Calculated properties

ordered Sc0.625In0.375N (#25), +2.4% strain applied along the [010] axis; PW91 (remark: doubtful); hole effective mass mh* harmonically averaged over directions: 0.611 mₑ
ordered WSe1.5Te0.5 (#26); PBE+D3(BJ); hole effective mass mh* harmonically averaged over directions: 0.969 mₑ; energy per atom referenced to the Pmn21 atomic arrangement: -1.025 meV/atom
Ge3Hf3N8 (#174), -3% biaxial strain in (0001), no Poisson relaxation; DFT-PBEsol; hole effective mass mh* harmonically averaged over directions: 1.236 mₑ
ordered Ba2Hf1.5Zr0.5O5S (#99), +2% biaxial strain in (001), no Poisson relaxation; DFT-PBE; hole effective mass mh* harmonically averaged over directions: 0.692 mₑ; mean in-plane normal stress in the tension-positive convention: 6.355 GPa